Computed values

Task: estimate the r2SCAN on r2SCAN+rVV10 geometries result for a surface Mo atom (bonded to 10 Mo, and to C of the adsorbate; level with the adsorbate-free surface's top heavy atom; one of 8 alike) beside the adsorbed product of the step AlMe* → Al* + Me* (earlier: AlMe3 monomer dissociates at its bond to Me, then the fragment gives Me to the face) on uncovered (110) face of molybdenum (coverage 0.89 per nm²) (remark: the product may have lower forms).
Answer: Bader charge of Mo (ground state) 0.12 e, Bader charge of Mo (with the core hole, counting its charge) -0.31 e and range of the initial-state Mo 3d5/2 shifts over the like atoms (highest less lowest) 0.08 eV